First-principles data

r2SCAN+rVV10 gives the etch step (*Ge)2(*GeCl)GeCl → (*Ge)2GeCl2 + *Ge (Cl moving from its neighbour; once the site has reacted with 1 Cl2) on clean p(2×2)-reconstructed Ge(100) surface with buckled dimers (1.28 nm² cell) a germanium-chlorine distance in the transition-state geometry, for the bond that forms of 2.31 Å, a Ge-Cl separation at the saddle point (bond broken in the reaction) of 2.80 Å and a lower bound on the imaginary frequency of the first-order saddle point of 53 cm⁻¹.
r2SCAN+rVV10 gives the etch step (*Si)GeHCl2 + HCl(g) → *SiH + GeHCl3(g) (HCl breaking the last Ge-Si back bond) on H-terminated Si(111) (one H per surface Si atom) (1.15 nm² cell) a Ge-Cl distance at the transition state (a bond that the reaction forms) of 2.68 Å, a Si-H distance at the transition state (a bond that the reaction forms) of 1.75 Å, a scissile Cl–H bond length in the transition structure of 1.80 Å, a scissile Ge–Si bond length in the transition structure of 2.73 Å and a lower limit on the imaginary-mode frequency νi at the saddle point of 791 cm⁻¹.
r2SCAN+rVV10 gives the etch step (*Si)2(*SiCl)GeCl + Cl2(g) → (*Si)2GeCl2 + *SiCl2 (Cl2 breaking the Ge-Si dimer bond) on Cl-terminated Si0.5Ge0.5(100)-(2×1) surface with one Cl per dimer atom (at a site where one Ge atom starts bonded to Cl at 2.16, Si at 2.40, Si at 2.41, Si at 2.46 Å, 1.22 nm² cell) (remark: one random arrangement of the alloy) a germanium-chlorine distance in the transition-state geometry, for the bond that forms of 3.86 Å, a silicon-chlorine distance in the transition-state geometry, for the bond that forms of 2.29 Å, a Cl–Cl distance at the saddle point, bond broken by the reaction of 2.41 Å, a Ge-Si separation at the saddle point (bond broken in the reaction) of 2.60 Å and a lower bound on the imaginary frequency of the first-order saddle point of 135 cm⁻¹.